Calculated properties

compound & space group & theory & net magnetic moment μ [μB per atom] \\
\hline
trigonal Cu$_3$Ag$_2$Ru & P3m1 & TPSS & 0.13 \\